Computed values

compound	symmetry	case	theory	result
Rb3TlCl4	I4/mmm	+3% biaxial strain in the (100) plane	r2SCAN	cell length c 13.52 Å; D_calc 3.364 g/cm³; average nearest-neighbour interatomic distance 3.256 Å; minimum first-shell distance around Tl 3.255 Å; longest Tl–X distance (X = first-shell neighbor) 3.380 Å; out-of-plane strain normal to (100) -0.790 %
Mg2PdIn	P4/mmm	-	r2SCAN+rVV10	electronic DOS in a window of about ±0.2 eV centered on the Fermi energy 0.298 states/eV per atom; average electron speed at the Fermi level 10.62 10⁵ m/s
trigonal Al3PAs2	P3m1, trigonal	[1-100] axis strained by +2%, remaining dimensions unchanged	r2SCAN-L	elastic strain energy 3.607 meV/atom; uniaxial stress σ (positive in tension) 2.798 GPa
cubic Al2Sc6O	Fm-3m, cubic	-	HSE06	electronic DOS in a window of about ±0.2 eV centered on the Fermi energy 0.810 states/eV per atom; shear modulus (VRH average) 51.70 GPa; aggregate Young's modulus Y (VRH) 128.7 GPa; elastic stiffness c11 129.0 GPa; elastic stiffness c12 61.39 GPa; elastic stiffness c44 68.71 GPa
tetragonal Ag2RbCsS2	P4mm, tetragonal	-	PBEsol+D4	enthalpy of formation -0.6 eV per atom
rhombohedral ZnLi4N2	R-3m, rhombohedral	-	PET-OMAD-S (machine-learned potential)	bulk modulus K 68 GPa
orthorhombic AlTaHf2C4	Pmmm, orthorhombic	-	PBEsol	ΘD (elastic) 579.2 K
rhombohedral Hg2STe	R3m, rhombohedral	-	PBEsol	lowest zone-center optical phonon frequency (negative if imaginary) 16.35 cm⁻¹